| crystal | space group | functional | direction-averaged hole mass [m_0] |
|---|---|---|---|
| BiNa2SbS4 | Ccc2 | r2SCAN, averaged at 300 K | 0.46 |